Relaxed structures from a DFT study of the aqueous cleavage of the B-O bond of [BF3-OSiH3]⁻ (a cluster model of borosilicate glass) by water; 3 further explicit waters

They can include metastable forms and fragments. Learned potentials proposed many of the starting structures.

The reactants' complex (1 B, 3 F, 11 H, 5 O and 1 Si atoms, charge -1, singlet), relaxed in B3LYP-D4 in a continuum of water:
21
pbc="F F F"
F 2.341 -0.795 0.472
B 1.263 -0.738 1.396
F 1.607 -1.495 2.539
F 1.109 0.626 1.81
O 0.057 -1.227 0.773
Si -1.407 -1.553 1.454
O 2.059 1.045 -1.732
O -1.911 1.236 -1.473
O -0.099 -0.776 -1.991
O 0.217 2.457 -0.163
H -2.35 -1.812 0.342
H -1.338 -2.75 2.329
H -1.891 -0.402 2.259
H 2.387 0.453 -1.032
H 1.454 1.654 -1.245
H -1.357 0.452 -1.711
H -2.615 0.887 -0.906
H -0.016 -1.04 -1.048
H 0.665 -0.169 -2.11
H -0.6 2.069 -0.557
H 0.425 1.879 0.594

The products' complex (1 B, 3 F, 11 H, 5 O and 1 Si atoms, charge -1, singlet), relaxed in B3LYP-D4 in a continuum of water:
21
pbc="F F F"
F 0.946 -1.793 2.876
B 0.101 -1.17 1.918
F -0.047 -2.1 0.824
F -1.18 -0.972 2.486
O -1.039 1.345 -0.116
Si -2.642 1.368 0.29
O 0.615 0.097 1.48
O -0.138 0.553 -2.584
O 1.319 -1.582 -1.59
O 3.001 -0.21 0.091
H -3.259 0.023 0.172
H -3.302 2.29 -0.664
H -2.836 1.863 1.677
H 1.498 0.024 1.049
H -0.393 0.871 0.501
H -0.477 0.904 -1.725
H 0.437 1.252 -2.931
H 0.784 -1.846 -0.817
H 0.807 -0.842 -1.997
H 3.296 0.617 -0.32
H 2.507 -0.691 -0.619

An intermediate (1 B, 3 F, 11 H, 5 O and 1 Si atoms, charge -1, singlet), relaxed in B3LYP-D4 in a continuum of water:
21
pbc="F F F"
F -1.169 2.522 -1.53
B -1.47 1.431 -2.217
F -2.637 1.343 -2.831
F -0.556 0.496 -2.398
O -0.314 -0.611 0.773
Si -1.893 -0.686 0.487
O 0.998 1.688 0.713
O 0.725 -1.277 3.124
O 1.368 -1.835 -0.851
O 2.859 0.537 -1.051
H -2.367 0.461 -0.363
H -2.728 -0.617 1.724
H -2.305 -1.917 -0.253
H 0.442 2.326 0.242
H 0.32 -1.018 2.246
H 1.053 -0.446 3.497
H 0.711 -1.407 -0.22
H 0.456 0.843 0.742
H 1.798 -2.532 -0.334
H 2.274 1.051 -0.45
H 2.435 -0.351 -1.05

A reactant or product on its own (1 B, 3 F, 3 H, 1 O and 1 Si atoms, charge -1, singlet), relaxed in B3LYP-D4 in a continuum of water:
9
pbc="F F F"
F 1.188 2.254 0.583
B 0.129 1.329 0.396
F -0.932 1.999 -0.279
F -0.358 0.935 1.679
O 0.596 0.196 -0.359
Si -0.02 -1.318 -0.469
H 0.106 -2.059 0.814
H -1.457 -1.297 -0.852
H 0.748 -2.039 -1.512
